First-principles data

Compound & System & Theory & Remark & Result \\
\hline
the reaction MoOCl* → MoO* + Cl* on Si-terminated Mo5Si3(110) & - & optB88-vdW//rev-vdW-DF2 & this method puts whole depositions too far uphill & reaction energy E$_{rxn}$, non-interacting separate adsorbates 0.10 eV \\
the reaction cyclo[CH(O)CH2CH2CHCHCH]* → cyclo[CH(O)CH2CHCHCHCH]* + H* on Ru(10-15) & - & rev-vdW-DF2 & not checked against measurements & reaction energy E$_{rxn}$, non-interacting separate adsorbates -0.49 eV \\
clean Co(0001) surface & reaction Ru(C6H6)(chd) → Ru(chd)* + C6H6* (Ru(C6H6)(chd) = (benzene)(1,3-cyclohexadiene)ruthenium), A = 0.84 nm² per cell & RPBE//r²SCAN+rVV10 & not checked against measurements & reaction energy to the adsorbed products relative to the separated reactants (annealed surface) 0.22 eV \\
bond scission of adsorbed CH$_{3}$N(CH)CH$_{3}$ that gives CH$_{3}$N(C)CH$_{3}$* and H* on tungsten (110) & - & RPBE//rev-vdW-DF2 & not checked against measurements & reaction energy E$_{rxn}$, non-interacting separate adsorbates -0.64 eV \\
a-HfO$_{2}$ (6.7 OH/nm²) & reaction HfCp2Me2 → Hf(C5H5)2Me* + Me* (HfCp2Me2 = bis(cyclopentadienyl)dimethylhafnium), A = 1.19 nm² per cell & optB88-vdW//r²SCAN+rVV10 & not checked against measurements; one patch of a glass that a learned potential made & ΔE, separated reactants → adsorbed products -1.03 eV \\
elementary step Ta(HI)(NH)I(ad) → Ta(NH)I(ad) + HI(ad) on ε-TaN(10-11) terminated by N atoms & - & optB88-vdW//rev-vdW-DF2 & this method puts whole depositions too far uphill & reaction energy E$_{rxn}$, non-interacting separate adsorbates -0.27 eV \\
amorphous Si3N4 with 4.3 NH2 and 4.3 NH per nm² & etch step (*N)3Si(NH2) + HF(g) → (*N)3SiF + NH3(g) (HF replacing NH2), at the Si that starts bonded to N at 1.73, N at 1.73, N at 1.79 and N at 1.79 Å, whose 1.73 Å bond breaks, 1.16 nm² cell & HSE06-D3(BJ)//r²SCAN+rVV10 & not checked against measurements; its edge-sharing tetrahedra may be unusually reactive; one patch of a glass that a learned potential made; one site of one small amorphous model; the surface is metastable, as it has a lower form & E$_{rxn}$ (non-interacting products minus non-interacting reactants) -0.96 eV; ΔE$_{rxn}$ from isolated reactants to adsorbed products (before desorption) -1.49 eV; desorption energy E$_{des}$ of the volatile product 0.53 eV \\
dissociation of adsorbed cyclo[C(CH$_{2}$CH$_{3}$)CH$_{2}$CH$_{2}$CH$_{2}$CH] into cyclo[C(CH$_{2}$CH$_{3}$)CH$_{2}$CH$_{2}$CHCH]* and H* on Ir(111) & - & optB88-vdW//rev-vdW-DF2 & not checked against measurements & reaction energy E$_{rxn}$, non-interacting separate adsorbates -0.22 eV \\
CH3C(CH)N* → CH3C(C)N* + H* on the Al-terminated Al3Ta(110) surface & - & rev-vdW-DF2 & not checked against measurements & reaction energy E$_{rxn}$, non-interacting separate adsorbates 0.48 eV \\
reaction Ti(CH3)2(Cp)* → Ti(CH3)(Cp)* + CH3* on Al-terminated Al3Ti(110) & - & optB88-vdW//rev-vdW-DF2 & this method puts whole depositions too far uphill & reaction energy E$_{rxn}$, non-interacting separate adsorbates -0.08 eV \\
bare RuAl(110) surface & etch step CCl4(g) → CCl3 (on 1 Ru) + Cl (on 1 Ru), where the CCl3 is held only through its Cl, with no bond from its C to the surface (CCl4 breaking its C-Cl bond), surface area of 1.00 nm² per cell & rev-vdW-DF2//r²SCAN+rVV10 & not checked against measurements; a far lower form of the product probably exists; its electronic state is in doubt; r2SCAN+rVV10's magnetism here may be an artefact; the product is barely a minimum & reaction energy ΔE$_{r}$ from the isolated reactants to the product -1.01 eV \\
reaction RuCl2(CO)3* + H* → RuCl(CO)3* + HCl* on Ru/Si-terminated CsCl-type RuSi(110) & - & RPBE//rev-vdW-DF2 & this method puts whole depositions too far uphill & reaction energy E$_{rxn}$, non-interacting separate adsorbates 0.35 eV \\
native oxide of Co metal (wurtzite CoO(0001) model, 5.7 bridging OH groups per nm²) & reaction MoOF4 → MoOF3* + F*, A = 1.40 nm² per cell & r²SCAN+rVV10 & not checked against measurements; other bonds change too & ΔE, separated reactants → adsorbed products -2.85 eV \\
dissociation of adsorbed CH$_{3}$I into adsorbed CH$_{3}$ and an adsorbed I atom on Si-terminated MnP-type RhSi(011) (axes b < a < c) & - & RPBE//rev-vdW-DF2 & not checked against measurements & reaction energy E$_{rxn}$, non-interacting separate adsorbates -1.47 eV \\
reaction NiCp(NO)* → Ni(NO)* + (Cp)* on Ni-terminated δ-Ni2Si(100) (axes b < a < c) & - & rev-vdW-DF2 & this method puts whole depositions too far uphill & reaction energy E$_{rxn}$, non-interacting separate adsorbates 0.25 eV \\
hydrogenated amorphous carbon (a-C:H, 36 at.% H, C$_{96}$H$_{54}$ cell) & reaction C=C + H2O → C(OH)-CH of one molecule with one C=C bond, at one 1.33 Å bond picked as typical, with the attacked C bonded to 3 C, and the double bond's other C to 3 C at angles of 108° and 125° to the bond & r²SCAN on r²SCAN+rVV10 geometries & the same calculation in r2SCAN+rVV10 missed its lab check on reaction energies; the glass is a bond-switching model & reaction energy relative to the gas-phase molecule and the pristine glass (negative = exothermic) 0.76 eV \\
Si$_{40}$C$_{44}$H$_{60}$ model of a-SiC:H at 42 at% H & reaction Si-H + H2 → Si-H + H2 of one molecule with one Si-H bond, r(Si–H) = 1.49 Å, one bond selected for low E$_{TS}$, attacked Si CN = 1 (H) + 3 (C), leaving H CN = 1 (Si) & PBE0-D3(BJ) on r²SCAN+rVV10 geometries & the same calculation in r2SCAN+rVV10 missed its lab check on reaction energies; the glass is a bond-switching model; an exchange, so it measures only a rearrangement of the glass & overall reaction energy from the separated molecule and glass to the reacted glass and gaseous by-product (negative if exothermic) 0.00 eV \\
a-HfSiO$_{4}$ & reaction Hf-O + NH3 → Hf-NH2 + H-O of one molecule with one Hf-O bond, lowest among the bonds of this kind examined & r²SCAN+rVV10 & this method missed its lab check on reaction energies; a learned potential made the glass; the search is unsure in glasses with a metal; the attacked bond doesn't fully break & reaction energy relative to the gas-phase molecule and the pristine glass (negative = exothermic) -1.11 eV \\
CCHCHCHCHCO* fragmentation step giving CHCHCHCHC* + CO* on an Rh(111) slab & - & optB88-vdW//rev-vdW-DF2 & not checked against measurements & reaction energy E$_{rxn}$, non-interacting separate adsorbates -0.68 eV \\
Al(C$_{2}$H$_{5}$)$_{3}$F* fragmentation step giving Al(C$_{2}$H$_{5}$)$_{2}$F* + C$_{2}$H$_{5}$* on a RhAl(110) slab with an Al/Rh mixed termination & - & r²SCAN+rVV10//rev-vdW-DF2 & this method puts whole depositions too far uphill; a bond is so stretched that an adsorbate may be little more than its pieces & reaction energy E$_{rxn}$, non-interacting separate adsorbates -0.28 eV \\
the reaction MoO2(NH2)Br* → MoO2(HBr)(NH)* on Mo/N-terminated β-Mo2N(001) & - & RPBE//rev-vdW-DF2 & this method puts whole depositions too far uphill & reaction energy E$_{rxn}$, non-interacting separate adsorbates 2.47 eV \\
bare MgO(100) & etch step *OH + *OH → *O + H2O(g) (H2O forming from OH and a neighbouring OH; once the site has reacted with 2 HBr), 1.41 nm² cell & r²SCAN+rVV10 & not checked against measurements; the initial surface may have a lower form & energy of reaction to form the isolated products 1.99 eV; reaction energy (to the adsorbed products, before desorption) 0.77 eV \\
NiSi(010) (bare, space group Pnma, shortest axis b) & reaction Ru(tmm)(CO)3 → Ru(tmm)(CO)2* + CO* (Ru(tmm)(CO)3 = tricarbonyl(trimethylenemethane)ruthenium) at a full inhibitor layer of aniline (bound by aniline → C6H6N* + H*; 2.7 per nm²), less one molecule per cell,, A = 1.13 nm² per cell & r²SCAN+rVV10 & not checked against measurements; other bonds change too; the slab has a lower form & ΔE, separated reactants → adsorbed products -1.54 eV \\
loss of one H atom from adsorbed CH$_{3}$NCCH$_{2}$ to the surface, forming CH$_{2}$CNCH$_{2}$* and H*, on Si-terminated NiSi$_{2}$(111) & - & optB88-vdW//rev-vdW-DF2 & not checked against measurements & reaction energy E$_{rxn}$, non-interacting separate adsorbates 0.71 eV \\